Computed values

According to r²SCAN+rVV10, the reaction O-WF5* + AcOH → O-WF4(OAc)* + HF (co-reactant's ligand exchange; following O-H* + WF6 → O-WF5* + HF; the grafted W is bonded to one O of the surface) on (101)-oriented alpha-cristobalite SiO2 with a silanol number of 4.9 OH/nm2 (all single silanols) (1.63 nm² cell) has a zero-point vibrational energy (ZPVE) correction to the barrier from the adsorbed state of -0.05 eV, a ΔE_ZPE of the TS, referenced to infinitely separated reactants of -0.01 eV, a ZPE correction to the pre-reaction adsorption energy of 0.04 eV and a ΔE_ZPE of reaction, separated products minus separated reactants of -0.10 eV.